First-principles data

formula  space group  method  E_f [eV per atom]
tetragonal CdBeSe₂  No. 115  r²SCAN  -0.77